First-principles data

compound & system & method & remark & result \\
\hline
Cr–Xe pair (neutral atoms, isolated) & lowest electronic state found, relative to the separated-atom limit & scalar-relativistic r2SCAN & not checked against measurements & pair interaction energy at an interatomic distance of 0.7 Å 652.8 eV; pair interaction energy at an interatomic distance of 0.8 Å 410.7 eV; pair interaction energy at an interatomic distance of 0.9 Å 269.0 eV; pair interaction energy at an interatomic distance of 1 Å 177.8 eV; pair interaction energy at an interatomic distance of 1.1 Å 117.2 eV; pair interaction energy at an interatomic distance of 1.2 Å 79.26 eV \\
Ne–Ge pair (neutral atoms, isolated) & lowest electronic state found, relative to the separated-atom limit & scalar-relativistic CCSD(T) & not checked against measurements & pair interaction energy at an interatomic distance of 1.1 Å 30.07 eV; pair interaction energy at an interatomic distance of 1.2 Å 18.69 eV; pair interaction energy at an interatomic distance of 1.3 Å 11.89 eV; pair interaction energy at an interatomic distance of 1.4 Å 7.737 eV; pair interaction energy at an interatomic distance of 1.5 Å 5.145 eV; pair interaction energy at an interatomic distance of 1.6 Å 3.485 eV \\
Ar–Cd pair (neutral atoms, isolated) & lowest electronic state found, relative to the separated-atom limit & scalar-relativistic Hartree-Fock & not checked against measurements; the basis may hold a barely bound electron too tightly & pair interaction energy at an interatomic distance of 0.45 Å 2103.5 eV \\
Se–Re pair (neutral atoms, isolated) & lowest electronic state found, relative to the separated-atom limit & scalar-relativistic ωB97M-V & not checked against measurements; lacks spin-orbit coupling, which matters here & pair interaction energy at an interatomic distance of 1 Å 200.0 eV; pair interaction energy at an interatomic distance of 1.1 Å 126.8 eV; pair interaction energy at an interatomic distance of 1.2 Å 80.84 eV; pair interaction energy at an interatomic distance of 1.3 Å 50.94 eV; pair interaction energy at an interatomic distance of 1.4 Å 31.13 eV; pair interaction energy at an interatomic distance of 1.5 Å 18.32 eV \\
an isolated pair of neutral Sn and Sb atoms & lowest electronic state found, relative to the separate atoms & scalar-relativistic CCSD(T) & not checked against measurements & pair interaction energy at an interatomic distance of 0.9 Å 469.4 eV; pair interaction energy at an interatomic distance of 1 Å 297.5 eV; pair interaction energy at an interatomic distance of 1.1 Å 188.7 eV; pair interaction energy at an interatomic distance of 1.2 Å 120.8 eV; pair interaction energy at an interatomic distance of 1.3 Å 78.25 eV; pair interaction energy at an interatomic distance of 1.4 Å 51.11 eV \\
Li–Na pair (neutral atoms, isolated) & lowest electronic state found, relative to the separated-atom limit & scalar-relativistic CCSD(T) & not checked against measurements & pair interaction energy at an interatomic distance of 0.05 Å 6909.8 eV; pair interaction energy at an interatomic distance of 0.07 Å 4445.1 eV; pair interaction energy at an interatomic distance of 0.1 Å 2684.7 eV; pair interaction energy at an interatomic distance of 0.125 Å 1902.0 eV; pair interaction energy at an interatomic distance of 0.15 Å 1403.3 eV; pair interaction energy at an interatomic distance of 0.2 Å 829.4 eV \\
an isolated pair of neutral Co and Cd atoms & lowest electronic state found, relative to the separate atoms & scalar-relativistic Hartree-Fock & not checked against measurements & pair interaction energy at an interatomic distance of 0.7 Å 599.1 eV; pair interaction energy at an interatomic distance of 0.8 Å 361.1 eV; pair interaction energy at an interatomic distance of 0.9 Å 229.9 eV; pair interaction energy at an interatomic distance of 1 Å 150.1 eV; pair interaction energy at an interatomic distance of 1.1 Å 100.1 eV; pair interaction energy at an interatomic distance of 1.2 Å 67.45 eV \\
Zn–Pt pair (neutral atoms, isolated) & lowest electronic state found, relative to the separated-atom limit & scalar-relativistic r2SCAN & not checked against measurements & pair interaction energy at an interatomic distance of 0.8 Å 466.3 eV; pair interaction energy at an interatomic distance of 0.9 Å 281.9 eV \\
Rb–Ag pair (neutral atoms, isolated) & lowest electronic state found, relative to the separated-atom limit & scalar-relativistic LDA & not checked against measurements & pair interaction energy at an interatomic distance of 0.7 Å 860.5 eV; pair interaction energy at an interatomic distance of 0.8 Å 524.6 eV; pair interaction energy at an interatomic distance of 0.9 Å 318.2 eV; pair interaction energy at an interatomic distance of 1 Å 195.8 eV; pair interaction energy at an interatomic distance of 1.1 Å 123.3 eV; pair interaction energy at an interatomic distance of 1.2 Å 79.24 eV \\
an isolated pair of neutral B and Bi atoms & lowest electronic state found, relative to the separate atoms & scalar-relativistic LDA & not checked against measurements & pair interaction energy at an interatomic distance of 0.5 Å 704.6 eV; pair interaction energy at an interatomic distance of 0.6 Å 402.4 eV; pair interaction energy at an interatomic distance of 0.7 Å 236.7 eV \\
Cu–Ru pair (neutral atoms, isolated) & lowest electronic state found, relative to the separated-atom limit & scalar-relativistic MP2 & not checked against measurements; less sure, as one determinant describes the pair poorly & pair interaction energy at an interatomic distance of 1 Å 121.8 eV; pair interaction energy at an interatomic distance of 1.1 Å 75.38 eV; pair interaction energy at an interatomic distance of 1.2 Å 46.14 eV; pair interaction energy at an interatomic distance of 1.5 Å 10.49 eV \\
Si–Y pair (neutral atoms, isolated) & lowest electronic state found, relative to the separated-atom limit & scalar-relativistic ωB97M-V & not checked against measurements & pair interaction energy at an interatomic distance of 0.2 Å 10174.4 eV; pair interaction energy at an interatomic distance of 0.25 Å 6263.1 eV; pair interaction energy at an interatomic distance of 0.3 Å 4078.9 eV; pair interaction energy at an interatomic distance of 0.35 Å 2803.5 eV; pair interaction energy at an interatomic distance of 0.4 Å 2017.9 eV; pair interaction energy at an interatomic distance of 0.45 Å 1492.1 eV \\
Fe–I pair (neutral atoms, isolated) & lowest electronic state found, relative to the separated-atom limit & scalar-relativistic MP2 & not checked against measurements & pair interaction energy at an interatomic distance of 1.1 Å 104.5 eV; pair interaction energy at an interatomic distance of 1.3 Å 44.96 eV; pair interaction energy at an interatomic distance of 1.4 Å 28.60 eV; pair interaction energy at an interatomic distance of 1.5 Å 17.86 eV; pair interaction energy at an interatomic distance of 1.6 Å 10.71 eV; pair interaction energy at an interatomic distance of 1.8 Å 2.695 eV \\
Sn–Ta pair (neutral atoms, isolated) & lowest electronic state found, relative to the separated-atom limit & scalar-relativistic r2SCAN & not checked against measurements; lacks spin-orbit coupling, which matters here & pair interaction energy at an interatomic distance of 1.8 Å 8.155 eV; pair interaction energy at an interatomic distance of 2 Å 1.778 eV; pair interaction energy at an interatomic distance of 2.2 Å -1.010 eV; pair interaction energy at an interatomic distance of 2.4 Å -2.187 eV \\
Zn–Hf pair (neutral atoms, isolated) & lowest electronic state found, relative to the separated-atom limit & scalar-relativistic MP2 & not checked against measurements & pair interaction energy at an interatomic distance of 0.9 Å 250.5 eV \\
Be–Tc pair (neutral atoms, isolated) & lowest electronic state found, relative to the separated-atom limit & scalar-relativistic r2SCAN & not checked against measurements; r2SCAN's free Tc atom has a configuration that isn't the lowest in CCSD(T) & pair interaction energy at an interatomic distance of 1.3 Å 6.415 eV; pair interaction energy at an interatomic distance of 1.4 Å 3.503 eV; pair interaction energy at an interatomic distance of 1.5 Å 1.512 eV; pair interaction energy at an interatomic distance of 1.6 Å 0.180 eV; pair interaction energy at an interatomic distance of 1.8 Å -1.144 eV; pair interaction energy at an interatomic distance of 2 Å -1.429 eV \\